Computed values

PBEsol gives Co incorporated on the Rh sublattice in rhombohedral Zn2RhBa in R3m (1 in 8) a D(E) averaged from about 0.4 eV below to about 0.4 eV above E_F of 0.558 states/eV per atom.
HISS predicts that monoclinic Sn2AlHf5 in C2/c has a D(E) averaged from about 0.4 eV below to about 0.4 eV above E_F of 0.581 states/eV per atom.